DFT results

CrIn<sub>31</sub>P<sub>32</sub> (Cmm2) | r²SCAN+rVV10 | net spin moment 0.05 Bohr magnetons per atom
NbRu<sub>3</sub> (P6<sub>3</sub>/mmc) | DFT-r2SCAN | net spin moment 0.00 Bohr magnetons per atom